1. CsRbLi4Cl6 [C2/m]: PBEsol+D3(BJ) formation energy per atom -2.04 eV per atom
2. LaScOTe₂ [P4/nmm, tetragonal]: PBEsol (remark: doubtful) D(E) averaged from about 0.4 eV below to about 0.4 eV above EF 0.253 states/eV per atom